Computed values

At the r²SCAN level, GaIn2Sb3 (space group P3m1) shows an a-axis length of 4.522 angstrom and a cell length c of 22.44 angstrom.

At the rev-vdW-DF2 level, AlMoWTi (110) (space group F-43m) (6.6 Å thick film) shows a calculated bandgap of 0.00 eV.

At the rVV10 level, Hg substituting for Al (site 5 of 5) in CoPtNi3Al5 (space group P4mm) (1 in 20) shows a DOS within ~0.4 eV of E_F of 0.477 states/eV per atom.

According to r2SCAN+D3(BJ), ordered Al0.25In0.75Br3 (space group C2) has a formation energy of -1.28 eV per atom.

According to PBEsol, ζ′-SnAu5 (10-10) (7.4 Å thick film) has a mean NN distance of 2.743 angstrom, a slab thickness d between the centres of the outermost atoms of 6.401 angstrom and a minimum nearest-neighbour distance of 2.629 angstrom.

At the WC level, ZnPd4Pt4 (110) (space group I4/mmm) (11.6 Å thick film) shows a DOS within ~0.2 eV of E_F of 1.222 states/eV per atom.

At the PBEsol+DMFT level, the neutral point defect V_{Hf} in ordered Hf0.5Ti0.5N (space group P63/mmc) (32-atom host supercell) shows a largest local d moment surviving at long times in the paramagnet of 0.121 μ_B and an instantaneous d-shell moment (maximum over sites) of 1.438 μ_B.

According to LDA, delta-AlLiO2 (110) (8.2 Å thick film) has an electron affinity (EA) of 2.33 eV.